Calculated properties

[HSE06 + SOC] trigonal Ag3Co(CN)6 (silver hexacyanocobaltate) (#162), electrons: S (900 K, doping 1e+18 cm⁻³) = -780 μV/K, S (900 K, doping 1e+19 cm⁻³) = -582 μV/K, S (900 K, doping 1e+20 cm⁻³) = -385 μV/K, S (900 K, doping 1e+21 cm⁻³) = -195 μV/K
[HSE06 + SOC] rhombohedral Sb2Te3 (R-3m), electrons: S (900 K, doping 1e+18 cm⁻³) = 18 μV/K
[HSE06 + SOC] hexagonal BaZnSi (#194), holes: S (900 K, doping 1e+18 cm⁻³) = 0 μV/K, S (900 K, doping 1e+20 cm⁻³) = 2 μV/K
[HSE06 + SOC] rhombohedral Lu2O3 (lutetia) (#167), holes: S (900 K, doping 1e+18 cm⁻³) = 909 μV/K, S (900 K, doping 1e+19 cm⁻³) = 710 μV/K, S (900 K, doping 1e+20 cm⁻³) = 512 μV/K, S (900 K, doping 1e+21 cm⁻³) = 313 μV/K
[HSE06 + SOC] triclinic C7H7LaN2O8 (#2), holes (remark: The holes are so heavy that they may hop rather than move in bands, which the calculation assumes): S (900 K, doping 1e+18 cm⁻³) = 845 μV/K, S (900 K, doping 1e+19 cm⁻³) = 646 μV/K, S (900 K, doping 1e+20 cm⁻³) = 448 μV/K, S (900 K, doping 1e+21 cm⁻³) = 253 μV/K
[HSE06 + SOC] trigonal Li2SrSiO4 (lithium strontium orthosilicate) (#152), holes (remark: The holes are so heavy that they may hop rather than move in bands, which the calculation assumes): S (900 K, doping 1e+18 cm⁻³) = 882 μV/K, S (900 K, doping 1e+19 cm⁻³) = 683 μV/K, S (900 K, doping 1e+20 cm⁻³) = 485 μV/K, S (900 K, doping 1e+21 cm⁻³) = 289 μV/K
[r²SCAN + SOC] MoGe2 (Pnma), electrons (remark: The undoped crystal's own electrons and holes change the coefficient by 10 μV/K or more up to 10²⁰ per cm³ at 300 K, up to 10²⁰ at 600 K and up to 10²¹ at 900 K, and the second set's often at heavier doping and lower temperature too. Those values, of which some even have their sign reversed, hang on the overlap, and on giving electrons and holes the same relaxation time): S (900 K, doping 1e+18 cm⁻³) = -7 μV/K
[HSE06 + SOC] monoclinic CdC4N2H4Cl2 (#12), holes: S (900 K, doping 1e+18 cm⁻³) = 783 μV/K, S (900 K, doping 1e+19 cm⁻³) = 585 μV/K, S (900 K, doping 1e+20 cm⁻³) = 387 μV/K, S (900 K, doping 1e+21 cm⁻³) = 193 μV/K
[HSE06 + SOC] MgSb4Se7 (C2/m), holes: S (900 K, doping 1e+18 cm⁻³) = -45 μV/K
[r²SCAN + SOC] orthorhombic Ba3AlSb3 (#64), electrons (remark: The undoped crystal's own electrons and holes change the coefficient by 10 μV/K or more up to 10¹⁸ per cm³ at 600 K and up to 10¹⁹ at 900 K, and the second set's often at heavier doping and lower temperature too. Those values hang on the gap, and on giving electrons and holes the same relaxation time. r2SCAN usually makes a gap too narrow. HSE06 gives these bands a gap of 0.80 eV): S (900 K, doping 1e+21 cm⁻³) = -85 μV/K
[HSE06 + SOC] CsBeF3 (Pnma), holes (remark: The holes are so heavy that they may hop rather than move in bands, which the calculation assumes): S (900 K, doping 1e+18 cm⁻³) = 881 μV/K, S (900 K, doping 1e+19 cm⁻³) = 682 μV/K, S (900 K, doping 1e+20 cm⁻³) = 484 μV/K, S (900 K, doping 1e+21 cm⁻³) = 286 μV/K
[r²SCAN + SOC] LaCuSi (P63/mmc), electrons (remark: The undoped crystal's own electrons and holes change the coefficient by 10 μV/K or more up to 10²¹ per cm³ at 300 K, up to 10²¹ at 600 K and up to 10²¹ at 900 K, and the second set's often at heavier doping and lower temperature too. Those values hang on the overlap, and on giving electrons and holes the same relaxation time. r2SCAN can close a real gap. HSE06 gives these bands no gap): S (900 K, doping 1e+18 cm⁻³) = -16 μV/K, S (900 K, doping 1e+19 cm⁻³) = -16 μV/K, S (900 K, doping 1e+20 cm⁻³) = -17 μV/K